Computed values

Formula  Symmetry  Method  Result
tetragonal intermetallic HfRh₂Ni  P4/mmm, no. 123  HSE06  elastic stiffness constant C13 169.9 GPa; elastic stiffness constant C33 345.9 GPa; elastic stiffness constant C44 133.3 GPa; νH 0.282; aggregate compressional wave velocity VP 5.402 km/s; transverse sound velocity vt of the polycrystalline aggregate 2.977 km/s
tetragonal SrPbWMoO₈  I4̄, no. 82  PBEsol  elastic stiffness constant C13 49.47 GPa; elastic stiffness constant C33 99.48 GPa; elastic stiffness constant C44 28.43 GPa; νH 0.323; aggregate compressional wave velocity VP 4.102 km/s; transverse sound velocity vt of the polycrystalline aggregate 2.099 km/s
tetragonal intermetallic Sc₃Zr  P4/mmm, no. 123  PBEsol  elastic stiffness constant C13 51.40 GPa; elastic stiffness constant C33 88.20 GPa; elastic stiffness constant C44 44.43 GPa; νH 0.291; aggregate compressional wave velocity VP 5.073 km/s; transverse sound velocity vt of the polycrystalline aggregate 2.756 km/s
tetragonal intermetallic NbAu  P4/mmm, no. 123  PBEsol  elastic stiffness constant C13 184.7 GPa; elastic stiffness constant C33 278.2 GPa; elastic stiffness constant C44 128.5 GPa; νH 0.338; aggregate compressional wave velocity VP 4.573 km/s; transverse sound velocity vt of the polycrystalline aggregate 2.265 km/s
Ti2Pt2GeSi  R3m  PBEsol  elastic stiffness constant C13 113.3 GPa; elastic stiffness constant C33 295.1 GPa; elastic stiffness constant C44 61.21 GPa; νH 0.324; aggregate compressional wave velocity VP 5.264 km/s; transverse sound velocity vt of the polycrystalline aggregate 2.684 km/s
hexagonal intermetallic LaGaAl  P6̄m2, no. 187  PBEsol  elastic stiffness constant C13 40.90 GPa; elastic stiffness constant C33 86.85 GPa; elastic stiffness constant C44 57.50 GPa; directionally averaged bare plasma frequency 3.703 eV; intraband plasma frequency ωp (E ∥ ab) 4.002 eV; bare c-axis plasma frequency ωp,c 3.018 eV
rhombohedral RbMg₂BO₃Br₂  R32, no. 155  PBEsol  elastic stiffness constant C13 18.06 GPa; elastic stiffness constant C33 29.16 GPa; elastic stiffness constant C44 5.44 GPa; νH 0.328; aggregate compressional wave velocity VP 4.163 km/s; transverse sound velocity vt of the polycrystalline aggregate 2.108 km/s
HfZrAu2  P4mm  PBEsol  elastic stiffness constant C13 119.3 GPa; elastic stiffness constant C33 221.8 GPa; elastic stiffness constant C44 86.88 GPa; directionally averaged bare plasma frequency 4.459 eV; intraband plasma frequency ωp (E ∥ ab) 4.666 eV; bare c-axis plasma frequency ωp,c 4.014 eV
tetragonal rubidium beryllium arsenide RbBe₄As₃  P4/mmm, no. 123  PBEsol  elastic stiffness constant C13 21.93 GPa; elastic stiffness constant C33 73.02 GPa; elastic stiffness constant C44 29.16 GPa; νH 0.216; aggregate compressional wave velocity VP 4.792 km/s; transverse sound velocity vt of the polycrystalline aggregate 2.883 km/s
VRuGa  I4mm  PBEsol  elastic stiffness constant C13 179.2 GPa; elastic stiffness constant C33 258.7 GPa; elastic stiffness constant C44 115.3 GPa; directionally averaged bare plasma frequency 3.485 eV; intraband plasma frequency ωp (E ∥ ab) 3.634 eV; bare c-axis plasma frequency ωp,c 3.164 eV
tetragonal cesium zinc chloride Cs₂ZnCl₄  I4/mmm, no. 139  PBEsol  elastic stiffness constant C13 12.43 GPa; elastic stiffness constant C33 35.94 GPa; elastic stiffness constant C44 4.27 GPa; νH 0.314; aggregate compressional wave velocity VP 2.828 km/s; transverse sound velocity vt of the polycrystalline aggregate 1.473 km/s
Ag3Cu  I4/mmm  PBEsol  elastic stiffness constant C13 113.8 GPa; elastic stiffness constant C33 155.3 GPa; elastic stiffness constant C44 54.33 GPa; νH 0.381